First-principles data

We ran HISS on an O vacancy with added 2 F near the interface of SiO2 on the polar faces of 4H-SiC (a-SiO2, 3.1 Å from interface 1 with the Si-terminated (0001) face of 4H-SiC) (remark: one site in one model; shallow levels aren't counted; its depth differs with its charge) and found that its stable charge across the gap of 4H-SiC is 0.00 e.